DFT results

[r2SCAN+U] EuH₂P₂O₇ in No. 15: mean spins with what they induce (Eu) = 7 μB
[r2SCAN+U] CsFe(CO₃)₂ in No. 148: mean spins with what they induce (Fe) = 5 μB
[r2SCAN+U+rVV10] C₄H₈CuN₂O₆ in No. 14: mean spins with what they induce (Cu) = 1 μB
[r2SCAN] Zr₂Fe in No. 12 (remark: With all its spins parallel, the crystal lies 8.1 meV per spin above this order in r2SCAN, which is far less than in the model. So its spins don't follow the model, and none of these values can be relied on): mean spins with what they induce (Fe) = 0.97 μB
[r2SCAN+U] BaMnF₄ in No. 140: mean spins with what they induce (Mn) = 5 μB
[r2SCAN] Ti₃Mn₃SiAs₂ in No. 189: mean spins with what they induce (Mn) = 2.55 μB
[r2SCAN] Ag4BiF10 in I4/m: mean spins with what they induce (Ag) = 0.75 μB
[r2SCAN] AgMn₂Br₆ in No. 162: mean spins with what they induce (Mn) = 4.49 μB